[DFT-r2SCAN] cubic RbBH₄ (001) surface in F4̄3m, 7.0 Å thick film: computed band gap = 6.36 eV